Computed values

[TASK] O vacancy with added H and F near the interface of amorphous Al2O3 on bixbyite In2O3(001), at a depth of 0.0 Å from interface 1 in bixbyite In₂O₃ (remark: one site in one model; shallow levels aren't counted): net charge of the most stable defect state at EF − EV = 0 in bixbyite In₂O₃ = 2 e, lowest-energy charge state when the Fermi level lies at the conduction band edge of bixbyite In₂O₃ = 0.00 e